Calculated properties

amorphous phase of In-Ga-Zn-O with 2:2:1 cation stoichiometry, Ga atom (bonded to 5 O; 3.80 Å from the defect) at interstitial H (charge -1; as H on metal; nearest metals Ga at 1.7 Å, Zn at 1.7 Å, In at 3.0 Å, Ga at 3.0 Å and In at 3.2 Å) / LAK on r2SCAN geometries (remark: such values missed their lab check; a learned potential made the glass; usually not the lowest form at this charge; includes a lasting rearrangement of the glass) / ⁷¹Ga C_Q: -10.5 MHz
a-InGaZnO4 (cooling rate 3 K/ps), Ga atom (bonded to 4 O; 3.08 Å from the defect) at interstitial H (charge -1; as H on metal; nearest metals Zn at 1.8 Å, In at 2.0 Å, Zn at 2.1 Å, Ga at 3.1 Å and Ga at 3.4 Å) / HSE06 on r2SCAN geometries (remark: such values missed their lab check; a learned potential made the glass; usually not the lowest form at this charge; includes a lasting rearrangement of the glass) / ⁷¹Ga C_Q: -18.4 MHz
amorphous In-Ga mixed oxide with a molar In-to-Ga ratio of 1:1, Ga atom (bonded to 6 O; 3.25 Å from the defect) at an O vacancy holding two H (charge 0; as two H on metals; the missing O was bonded to 1 In and 2 Ga; nearest metals Ga at 1.8 Å, In at 2.1 Å, Ga at 2.9 Å, Ga at 3.0 Å and Ga at 3.3 Å) / LAK on r2SCAN geometries (remark: such values missed their lab check; a learned potential made the glass; includes a lasting rearrangement of the glass) / ⁷¹Ga C_Q: -12.2 MHz
amorphous phase of In-Ga-Zn-O with 1:3:6 cation stoichiometry, Ga atom (bonded to 4 O; 3.27 Å from the defect) at interstitial H (charge -1; as H on metal; nearest metals Zn at 1.6 Å, Ga at 2.4 Å, Zn at 2.8 Å, Zn at 2.9 Å and Zn at 3.0 Å) / LAK on r2SCAN geometries (remark: such values missed their lab check; a learned potential made the glass; usually not the lowest form at this charge) / ⁷¹Ga C_Q: 15.1 MHz
amorphous In-Ga oxide (In:Ga = 1:5), Ga atom (bonded to 4 O at 1.83 to 1.86 Å) (the 2nd highest in coupling of 3 such), defect-free, quenched sample 2 / r2SCAN (remark: such values missed their lab check; a learned potential made the glass) / ⁷¹Ga C_Q: 9.1 MHz / EFG tensor asymmetry: 0.76
amorphous In-Ga-Zn oxide (In:Ga:Zn = 1:4:1), Ga atom (neighbours O at 1.82, 1.86, 1.86 and 1.92 Å; nearest metal Ga at 3.06 Å; 2.2 Å from the defect) at an O vacancy (charge +2; the missing O was bonded to 3 Ga; nearest metals Ga at 2.0 Å, Ga at 2.1 Å, Ga at 2.2 Å, Ga at 2.9 Å and Ga at 3.5 Å) / r2SCAN (remark: such values missed their lab check; a learned potential made the glass; includes a lasting rearrangement of the glass) / ⁷¹Ga C_Q: 28.8 MHz / EFG tensor asymmetry: 0.23
amorphous Ga-Zn oxide (Ga:Zn = 5:1), Ga atom (bonded to 5 O at 1.83 to 2.15 Å), defect-free, quenched sample 1 / r2SCAN (remark: such values missed their lab check; a learned potential made the glass) / ⁷¹Ga C_Q: -19.2 MHz / EFG tensor asymmetry: 0.29
amorphous phase of In-Ga-Zn-O with 1:2:1 cation stoichiometry, Ga atom (bonded to 4 O; 2.63 Å from the defect) at interstitial H (charge -1; as a hydroxyl; nearest metals Ga at 2.3 Å, In at 2.5 Å, Ga at 2.6 Å, In at 2.8 Å and Ga at 2.9 Å) / HSE06 on r2SCAN geometries (remark: such values missed their lab check; a learned potential made the glass; it may ionize in a larger cell; metals trap two of the electrons, and in HSE06 such forms are almost never as stable as charge +1; includes a lasting rearrangement of the glass) / ⁷¹Ga C_Q: -17.1 MHz
amorphous In-Ga mixed oxide with a molar In-to-Ga ratio of 2:1, Ga atom (bonded to 4 O; to 5 O without the defect; 3.17 Å from the defect) at an O vacancy (charge +2; the missing O was bonded to 3 In and 1 Ga; nearest metals Ga at 2.1 Å, In at 2.4 Å, In at 2.6 Å, Ga at 3.2 Å and In at 3.3 Å) / LAK on r2SCAN geometries (remark: such values missed their lab check; a learned potential made the glass) / ⁷¹Ga C_Q: 31.1 MHz
amorphous Ga-Zn oxide (Ga:Zn = 2:1), Ga atom (bonded to 4 O; 3.82 Å from the defect) at an O vacancy (charge 0; the missing O was bonded to 3 Ga; nearest metals Ga at 1.4 Å, Ga at 1.6 Å, Ga at 2.3 Å, Zn at 3.2 Å and Ga at 3.3 Å) / LAK on r2SCAN geometries (remark: such values missed their lab check; a learned potential made the glass) / ⁷¹Ga C_Q: 24.0 MHz
amorphous In-Ga-Zn oxide (In:Ga:Zn = 4:2:3), Ga atom (bonded to 5 O at 1.85 to 2.23 Å), defect-free, quenched sample 6 / r2SCAN (remark: such values missed their lab check; a learned potential made the glass; the sign means little, as η is near 1) / ⁷¹Ga C_Q: 10.2 MHz / EFG tensor asymmetry: 0.90
amorphous Ga-Zn mixed oxide with a molar Ga-to-Zn ratio of 1:1, Ga atom (bonded to 4 O; to 5 O without the defect; 3.67 Å from the defect) at interstitial H (charge +1; as a hydroxyl; nearest metals Zn at 2.4 Å, Zn at 2.4 Å, Zn at 2.5 Å, Ga at 2.6 Å and Ga at 2.7 Å) / HSE06 on r2SCAN geometries (remark: such values missed their lab check; a learned potential made the glass; includes a lasting rearrangement of the glass) / ⁷¹Ga C_Q: 11.6 MHz
amorphous phase of In-Ga-Zn-O with 3:1:2 cation stoichiometry, Ga atom (bonded to 4 O at 1.84 to 1.88 Å) (the lower in coupling of 2 such), defect-free quenched configuration #4 / LAK on r2SCAN geometries (remark: such values missed their lab check; a learned potential made the glass) / ⁷¹Ga C_Q: -14.3 MHz
amorphous phase of In-Ga-Zn-O with 1:3:2 cation stoichiometry, Ga atom (bonded to 5 O; 3.77 Å from the defect) at an O vacancy holding one H (charge +1; as H on metal; the missing O was bonded to 1 In, 1 Ga and 2 Zn; nearest metals Ga at 1.7 Å, Zn at 2.1 Å, Zn at 2.3 Å, In at 2.8 Å and Ga at 3.5 Å) / r2SCAN (remark: such values missed their lab check; a learned potential made the glass) / ⁷¹Ga C_Q: -9.1 MHz / EFG tensor asymmetry: 0.79
amorphous phase of In-Ga-Zn-O with 3:1:1 cation stoichiometry, Ga atom (bonded to 6 O; 4.00 Å from the defect) at an O vacancy holding one H (charge +1; as H on metal; the missing O was bonded to 2 In and 1 Zn; nearest metals In at 1.8 Å, Zn at 1.9 Å, In at 2.1 Å, In at 3.3 Å and Zn at 3.4 Å) / r2SCAN (remark: such values missed their lab check; a learned potential made the glass; includes a lasting rearrangement of the glass) / ⁷¹Ga C_Q: -26.0 MHz / EFG tensor asymmetry: 0.05
amorphous In-Ga-Zn oxide (In:Ga:Zn = 2:3:1), Ga atom (bonded to 4 O; 1.72 Å from the defect) at an O vacancy (charge +2; the missing O was bonded to 2 In, 1 Ga and 1 Zn; nearest metals Ga at 1.7 Å, Zn at 2.1 Å, In at 2.4 Å, In at 2.5 Å and In at 3.5 Å) / LAK on r2SCAN geometries (remark: such values missed their lab check; a learned potential made the glass; includes a lasting rearrangement of the glass) / ⁷¹Ga C_Q: 16.0 MHz
amorphous In-Ga mixed oxide with a molar In-to-Ga ratio of 1:2, Ga atom (bonded to 5 O; 3.61 Å from the defect) at an O vacancy holding two H (charge 0; as two H on metals; the missing O was bonded to 1 In and 2 Ga; nearest metals Ga at 1.9 Å, In at 2.4 Å, In at 3.1 Å, Ga at 3.3 Å and Ga at 3.4 Å) / HSE06 on r2SCAN geometries (remark: such values missed their lab check; a learned potential made the glass; includes a lasting rearrangement of the glass) / ⁷¹Ga C_Q: -13.5 MHz
amorphous In-Ga-Zn oxide (In:Ga:Zn = 10:1:1), Ga atom (bonded to 4 O at 1.82 to 1.89 Å), defect-free, quenched sample 1 / LAK on r2SCAN geometries (remark: such values missed their lab check; a learned potential made the glass) / ⁷¹Ga C_Q: -20.6 MHz
amorphous phase of In-Ga-Zn-O with 4:1:1 cation stoichiometry, Ga atom (bonded to 5 O; 3.75 Å from the defect) at an O vacancy (charge +2; the missing O was bonded to 3 In and 1 Ga; nearest metals Ga at 2.1 Å, In at 2.5 Å, In at 2.5 Å, In at 2.6 Å and Zn at 2.8 Å) / HSE06 on r2SCAN geometries (remark: such values missed their lab check; a learned potential made the glass) / ⁷¹Ga C_Q: 7.9 MHz
amorphous phase of In-Ga-Zn-O with 1:1:4 cation stoichiometry, Ga atom (bonded to 5 O; 2.98 Å from the defect) at interstitial H (charge -1; as a hydroxyl; nearest metals Zn at 2.5 Å, In at 2.5 Å, Zn at 2.6 Å, Zn at 2.6 Å and In at 2.7 Å) / r2SCAN (remark: such values missed their lab check; a learned potential made the glass; it may ionize in a larger cell; metals trap two of the electrons, and in HSE06 such forms are almost never as stable as charge +1; includes a lasting rearrangement of the glass; the sign means little, as η is near 1) / ⁷¹Ga C_Q: -21.3 MHz / EFG tensor asymmetry: 0.98
amorphous Ga2O3, Ga atom (bonded to 4 O; 3.20 Å from the defect) at an O vacancy holding two H (charge 0; as two H on metals; the missing O was bonded to 3 Ga; nearest metals Ga at 1.8 Å, Ga at 1.8 Å, Ga at 2.5 Å, Ga at 3.1 Å and Ga at 3.5 Å) / r2SCAN (remark: such values missed their lab check; a learned potential made the glass) / ⁷¹Ga C_Q: 24.5 MHz / EFG tensor asymmetry: 0.16
amorphous phase of In-Ga-Zn-O with 1:1:2 cation stoichiometry, Ga atom (bonded to 4 O at 1.82 to 1.91 Å), defect-free quenched configuration #5 / LAK on r2SCAN geometries (remark: such values missed their lab check; a learned potential made the glass) / ⁷¹Ga C_Q: 17.4 MHz